DFT results

DD-r2SCANH with spin-orbit coupling gives Sr(SCN)₂ (strontium thiocyanate) [P-4m2, tetragonal] a minimum direct energy gap less the fundamental gap with the dielectric-dependent hybrid DD-r²SCANH of 0.05 eV.
DD-r2SCANH with spin-orbit coupling gives rubidium tin fluoride (RbSn₂F₅) [Imm2, orthorhombic] a minimum direct energy gap less the fundamental gap with the dielectric-dependent hybrid DD-r²SCANH of 0.00 eV.
DD-r2SCANH with spin-orbit coupling predicts that AgZr2(PO4)3 [R-3c] has a minimum direct energy gap less the fundamental gap with the dielectric-dependent hybrid DD-r²SCANH of 0.00 eV.
DD-r2SCANH with spin-orbit coupling gives Cd₅Se₄I₂ [P-4m2, tetragonal] a minimum direct energy gap less the fundamental gap with the dielectric-dependent hybrid DD-r²SCANH of 0.00 eV.
DD-r2SCANH with spin-orbit coupling gives 6R-PbI2 [R-3m] a minimum direct energy gap less the fundamental gap with the dielectric-dependent hybrid DD-r²SCANH of 0.00 eV.
DD-r2SCANH with spin-orbit coupling gives RhPS [P2₁3, cubic] a minimum direct energy gap less the fundamental gap with the dielectric-dependent hybrid DD-r²SCANH of 0.25 eV.
DD-r2SCANH with spin-orbit coupling gives YZnON [P3m1, trigonal] a minimum direct energy gap less the fundamental gap with the dielectric-dependent hybrid DD-r²SCANH of 0.00 eV.
DD-r2SCANH with spin-orbit coupling gives CsSn(CO₃)F [P-6m2, hexagonal] a minimum direct energy gap less the fundamental gap with the dielectric-dependent hybrid DD-r²SCANH of 0.07 eV.
DD-r2SCANH with spin-orbit coupling predicts that KGeIF2 [P21/m] has a minimum direct energy gap less the fundamental gap with the dielectric-dependent hybrid DD-r²SCANH of 0.02 eV.
DD-r2SCANH with spin-orbit coupling predicts that Cs₂AgSbBr₆ (cesium silver antimony bromide) [P-3m1, trigonal] has a minimum direct energy gap less the fundamental gap with the dielectric-dependent hybrid DD-r²SCANH of 0.47 eV.
DD-r2SCANH with spin-orbit coupling gives NaCuCO3 [P21/m] a minimum direct energy gap less the fundamental gap with the dielectric-dependent hybrid DD-r²SCANH of 0.00 eV.
DD-r2SCANH with spin-orbit coupling predicts that Ag₃Ir(CN)₆ (silver hexacyanoiridate) [Cm, monoclinic] has a minimum direct energy gap less the fundamental gap with the dielectric-dependent hybrid DD-r²SCANH of 0.07 eV.
DD-r2SCANH with spin-orbit coupling gives Li3NbO4 [I-43m] a minimum direct energy gap less the fundamental gap with the dielectric-dependent hybrid DD-r²SCANH of 0.00 eV.
DD-r2SCANH with spin-orbit coupling predicts that KHg(CO₃)F [P-6, hexagonal] has a minimum direct energy gap less the fundamental gap with the dielectric-dependent hybrid DD-r²SCANH of 1.19 eV.
DD-r2SCANH predicts that LiClF2 [C2/c] has a minimum direct energy gap less the fundamental gap with the dielectric-dependent hybrid DD-r²SCANH of 0.03 eV.
DD-r2SCANH gives chalcopyrite magnesium silicon nitride a minimum direct energy gap less the fundamental gap with the dielectric-dependent hybrid DD-r²SCANH of 0.22 eV.